DFT results

## chalcopyrite CdSiAs<sub>2</sub>
r²SCAN results
formation energy: -0.20 eV/atom
measured: formation enthalpy = -74.5 kJ/mol, or -0.193 eV/atom

## Hf3WN6 in Ia-3
Meep, on r2SCAN with the gap of HSE06 results
wire-grid polarization extinction ratio (PER) at 193 nm: 34.0 dB
wire grid polariser transmission at 193 nm: 26 %

## LiTiB<sub>4</sub> in #191, (0001) slab
r²SCAN results
surface energy γ: 0.91 J/m2

## In<sub>2</sub>Ge<sub>2</sub>O<sub>6</sub>F in #227
r2SCAN+rVV10 results
density: 6.75 g/cm^3
energy above the convex hull of competing phases: 233 meV/atom
E<sub>coh</sub> per atom: 4.61 eV/atom
total DOS at the Fermi energy: 0.12 per eV per atom

## La<sub>2</sub>SiP<sub>2</sub>S<sub>2</sub> in #74
r²SCAN results
formation energy: -1.17 eV/atom

## TaWSi<sub>4</sub> in #129, (1 0 2) slab
r²SCAN results
surface energy γ: 2.24 J/m2

## Ta<sub>2</sub>CP in #194, (10-10) slab
r²SCAN results
work function: 4.27 eV

## spinel Co3Se4 in Fd-3m
r²SCAN results
remark: without scattering by spins
lattice thermal conductivity κ<sub>a</sub> at 300 K from r2SCAN BTE calculations: 16.87 W/(m·K)
b-axis lattice thermal conductivity at 300 K from the Boltzmann transport equation with r2SCAN: 16.87 W/(m·K)
lattice thermal conductivity κ<sub>L</sub> in the c direction at 300 K from the phonon BTE with the r2SCAN functional: 16.87 W/(m·K)
directionally averaged lattice thermal conductivity κ<sub>l</sub> at 300 K for a monoisotopic composition (Peierls–Boltzmann equation, r2SCAN): 17.64 W/(m·K)
lattice thermal conductivity along the most conductive direction at 300 K (BTE, r2SCAN): 16.87 W/(m·K)